At the DFT (LDA) level, the (110) surface of MnAuZn2 (space group P4/mmm) (3.9 Å film) shows a magnetic moment of 0.9 μB per atom.
At the BLYP level, a (100)-oriented film of NiPt (approximately 9 Å thick, {111} in cubic notation, with copper replacing the outermost platinum) shows a magnetic moment of 0.4 μB per atom.